First-principles data

ordered LaAs₀.₂P₀.₈ in Immm, No. 71 by r²SCAN+rVV10 => shear modulus G 47.8 GPa, E-modulus 119 GPa, Poisson's ratio ν 0.24, D_calc 5.29 g/cm³, modulus of hydrostatic compression 76.7 GPa, universal anisotropy factor AU 0.65
β′-Mg₉Si₅ by r2SCAN => shear modulus G 42.6 GPa, E-modulus 104 GPa, Poisson's ratio ν 0.22, D_calc 2.20 g/cm³, modulus of hydrostatic compression 62.2 GPa, universal anisotropy factor AU 0.58
DyGa in Cmcm by r2SCAN => shear modulus G 48.0 GPa, E-modulus 118 GPa, Poisson's ratio ν 0.23, D_calc 8.16 g/cm³, modulus of hydrostatic compression 73.7 GPa, universal anisotropy factor AU 0.37
SrRhPtGe₂ in P4/nmm, No. 129 by r2SCAN => shear modulus G 48.2 GPa, E-modulus 127 GPa, Poisson's ratio ν 0.31, D_calc 9.20 g/cm³, modulus of hydrostatic compression 114 GPa, universal anisotropy factor AU 0.17
TiMn2GaC2 in P63/mmc by r2SCAN => shear modulus G 116 GPa, E-modulus 283 GPa, Poisson's ratio ν 0.22, D_calc 6.34 g/cm³, modulus of hydrostatic compression 166 GPa, universal anisotropy factor AU 0.02
RbAs in P2₁2₁2₁, No. 19 by r²SCAN+rVV10 => shear modulus G 8.5 GPa, E-modulus 22.1 GPa, Poisson's ratio ν 0.30, D_calc 3.94 g/cm³, modulus of hydrostatic compression 18.2 GPa, universal anisotropy factor AU 0.86
Ca₃MoO₆ in R3̄, No. 148 by r2SCAN => shear modulus G 51.5 GPa, E-modulus 135 GPa, Poisson's ratio ν 0.31, D_calc 3.76 g/cm³, modulus of hydrostatic compression 117 GPa, universal anisotropy factor AU 0.27
La3Cu3Zn8 in Immm by r2SCAN => shear modulus G 25.0 GPa, E-modulus 67.5 GPa, Poisson's ratio ν 0.35, D_calc 7.23 g/cm³, modulus of hydrostatic compression 74.4 GPa, universal anisotropy factor AU 0.90